First-principles data

formula; space group; system; theory; result
BeMgGe2AsP3; P1; -; GGA-PBEsol; formation energy -0.22 eV/atom
ordered In0.4Ga0.6As0.4Sb0.6; R3m; +1% biaxial strain in the (10-10) plane; AM05; calculated band gap 0.00 eV